Calculated properties

- the gas-phase reaction Cu4I4 → 4 CuI: PBE0-D3(BJ) (remark: not checked against measurements) dissociation enthalpy (T = 298 K) 700.3 kJ mol⁻¹, entropy of reaction at 298 K and 1 bar 464 J/(mol K)
- methyl-functionalized amorphous SiO2 (model of SiOCH) with 2.8 Si-CH3/nm² and 1.4 OH/nm², reaction PhCOOH → C7H5O2* + H* (by O-H scission, opening one of the surface's Si-O bonds; PhCOOH = benzoic acid), 1.45 nm² periodic slab model: rev-vdW-DF2//r²SCAN+rVV10 (remark: r2SCAN+rVV10 missed its lab check on barriers; one patch of a glass that a learned potential made; the slab may have a lower form) activation energy Ea referenced to the adsorbed state 1.60 eV, apparent barrier (transition state vs. separated reactants) 0.79 eV
- vapor-phase oxidative addition (OA) step Ni(CO)3 + Si2H6 → Ni(SiH3)2(CO)3: transition-state theory with Eckart tunneling on PW6B95-D3(BJ)//ωB97X-D3(BJ) (remark: the same calculation in ωB97M-V missed its lab check on rates; may be far slower at low pressure) log₁₀[k∞(100 °C)/(cm³ molec⁻¹ s⁻¹)] -15.6, log₁₀[k∞(200 °C)/(cm³ molec⁻¹ s⁻¹)] -15.2, log₁₀[k∞(300 °C)/(cm³ molec⁻¹ s⁻¹)] -14.9, log₁₀[k∞(400 °C)/(cm³ molec⁻¹ s⁻¹)] -14.7
- gas-phase reaction Sn(NEt2)4 + H2S → Sn(NEt2)3(SH) + HNEt2: PBE0-D3(BJ) (remark: not checked against measurements; the reactants first form a complex; the barrier from the reactants' complex may be much higher) enthalpy of activation at 298 K (one step, relative to separated reactants) -16.6 kJ mol⁻¹, entropy change from separated reactants to the transition state of one step (298 K, 1 bar) -160 J/(mol K)
- the gas-phase ligand exchange WO2Cl2 + SiH3N(CH3)2 → WO2(N(CH3)2)Cl + SiH3Cl: PW6B95-D3(BJ)//ωB97X-D3(BJ) (remark: not checked against measurements) H(TS) − H(separated reactants) at 298 K on the singlet (S = 0) surface 8.3 kJ mol⁻¹
- glassy InGaZnO4, In atom (bonded to 5 O and 1 H; to 5 O without the defect; 1.96 Å from the defect) at interstitial H (charge -1; as H on metal; nearest metals In at 1.8 Å, In at 2.0 Å, Ga at 2.7 Å, Zn at 2.7 Å and Zn at 3.0 Å): HSE06 on r²SCAN geometries (remark: such values missed their lab check, which had only other elements; a learned potential made the glass; usually not the lowest form at this charge; includes a lasting rearrangement of the glass) C_Q(¹¹⁵In) 156 MHz
- Σ3 (110) twist grain boundary in CsCl-type NiAl: RPBE (remark: not checked against measurements) separation work 2.43 J/m2
- cubic zirconium mononitride (ZrN) (space group Fm-3m), Co diffusion by exchange with a vacancy, N-site species + V_N pair, chemical-potential range cut off by elemental precipitation or spontaneous vacancies, stability against other compounds not imposed: RPBE on r²SCAN geometries (remark: the same calculation in r2SCAN missed its lab check; diffusion in real samples may be far faster) Ea for diffusion, equilibrium cv, Zr-rich 2.67 eV, Ea for diffusion, equilibrium cv, N-rich 4.64 eV